| formula | symmetry | method | result |
|---|---|---|---|
| Ca2AgZn2P3 | P63/mmc | DFT (r2SCAN) | shear modulus of elasticity 42.9 GPa; Young's modulus 107 GPa; ν 0.25; ρ_calc 4.29 g cm⁻³; incompressibility K 70.1 GPa; universal anisotropy index (5G_V/G_R + K_V/K_R − 6) 0.15 |
| Rh4Si3Sb | Pm | DFT (r2SCAN) | ⟨ε_2^inter⟩ (800–2500 nm) 8.4 |
| tin telluride (Sn2Te3) | R-3m | r2SCAN+rVV10 | C11 60.8 GPa; C12 28.7 GPa; C13 24.9 GPa; C33 36.4 GPa; C44 4.0 GPa; C14 -2.7 GPa |
| zirconium tungsten antimonide (Zr10WSb5) | I422 | DFT (r2SCAN) | zirconium 4d density of states at the Fermi energy per eV per zirconium atom 0.97; tungsten 5d density of states at the Fermi energy per eV per tungsten atom 0.87; antimony 5s density of states at the Fermi energy per eV per antimony atom 0.014; antimony 5p density of states at the Fermi energy per eV per antimony atom 0.11 |
| UW3O11 | Pmma | r2SCAN+U | ρ_calc 7.89 g cm⁻³ |
| MgRhF6 | P312 | r2SCAN shifted to the HSE06 gap | calculated absorption onset relative to the band gap 0.05 eV; absorption threshold for vertical transitions at α = 10 μm⁻¹ 3.31 eV; direct absorption coefficient at 589 nm 0.00 per μm; maximum theoretical PV efficiency for a 0.5-micrometer-thick absorber (direct absorption only) 9.5 % |
| Ce2H2IBr3 | P3m1 | r2SCAN+rVV10 | dE_g/dP -9.3 meV/GPa; calculated band gap volume deformation potential 0.20 eV; calculated V(∂E_g^dir/∂V) 0.20 eV; logarithmic volume derivative of the magnetic moment 0.03; incompressibility K 21.8 GPa |
| potassium bismuth plutonium selenide (K3Bi2PuSe6) | C2/m | hybrid DFT (HSE06) | calculated E_g^dir 2.49 eV |